{"compound": "adsorption system of HCOOH on hydroxylated Y2O3(111) (bixbyite), 3.1 bridging OH nm^-2", "system": "adsorbed as the whole molecule, 0.52 per square nanometre", "method": "r²SCAN+rVV10", "remark": "not checked against measurements; at best metastable, as a reacted form is lower in r2SCAN+rVV10", "adsorption energy (negative if bound) [eV]": -1.54}